Calculated properties

TlO(OH) in Pmn21, (010) surface
functional: r²SCAN
E_vac − E_VBM: 6.0 eV

Ca2ScTaO6 (calcium scandium tantalum oxide) in P21/c
functional: r²SCAN
bulk modulus B_0: 169 GPa

Ta3Al2Si4 (tantalum aluminum silicide) in Fddd, (001) surface
functional: r²SCAN
work function: 4.0 eV

CaPt4Ge2 (calcium platinum germanide) in P42/mnm
functional: r²SCAN
volume: 17 A^3/atom

NaCl-type BaPo
functional: r²SCAN
E_form: -1.9 eV per atom

Ca2Fe7O11 (calcium iron oxide) in C2/m
functional: r²SCAN
remark: not an altermagnet
current spin polarization along the optimal direction: 0.00 %
largest altermagnetic band splitting: 0.00 eV
mean altermagnetic band splitting: 0.000 eV

intermetallic YCuSn2 in Cmcm
functional: r²SCAN
net spin moment: 0.0 Bohr magnetons per atom

Y2Si3O9 in P63/mcm
functional: HSE06
calculated lowest direct bandgap: 6.57 eV
bandgap calculated with spin–orbit coupling (SOC): 6.38 eV

Ge2Se3 in R-3m
functional: r²SCAN+rVV10
volume: 22 A^3/atom

CoC4H2O4·3H2O in Cc
functional: r²SCAN+rVV10
modulus of rigidity (G): 16 GPa
Young's modulus E: 40 GPa

Ba2Sb2O7 (110) surface in Imma
functional: r²SCAN+rVV10
remark: may be polar
surface energy per unit area: 1.3 J m-2

Zr3Tc2Zn in P-3m1, (10-10) surface
functional: r²SCAN
work function: 3.6 eV